Computed values

Calculations on an In atom (bonded to 6 O at 2.04 to 2.48 Å) in amorphous In-Ga-Zn-O (In:Ga:Zn = 1:3:2) (defect-free, quenched sample 1) with HSE06 on r2SCAN geometries (remark: such values missed their lab check, which had only other elements; a learned potential made the glass) yield a quadrupole coupling constant C_Q of ¹¹⁵In of 353 MHz. Calculations on a F interstitial defect in nickel monoaluminide (Pm3̄m, No. 221) (most stable site, F next to 2 Al and 2 Ni, F taken from HF with release of H2) with RPBE on rescaled r2SCAN geometries (remark: not checked against measurements) yield a solution energy E_sol excluding zero-point energy of 3.09 eV and a ZPE-corrected solution energy (ZPE from r2SCAN) of 3.05 eV. With transition-state theory on r2SCAN+rVV10, we obtain for MoOCl4 adsorbed on a full inhibitor layer of 3-hexyne (bound by hexyne → C6H9* + ½ H2; 3.3 per nm²), less one molecule per cell, on bare molybdenum(110) (1.54 nm² cell, gas at 10 Pa) (remark: not checked against measurements; with estimated vibrations) a common logarithm of the fraction of sites occupied by the intact molecule at equilibrium at 400 °C, disregarding reactions of 0.0. With r2SCAN+rVV10, we obtain for a single Na adatom on suspended graphene with one C vacancy, biaxially stretched by 2% (remark: this method missed its lab check) a binding strength at the deepest site, measured from the isolated atom (positive if bound) of 2.27 eV and an adsorption energy at the most stable site relative to bulk Na, negative if more stable than the bulk of -1.14 eV.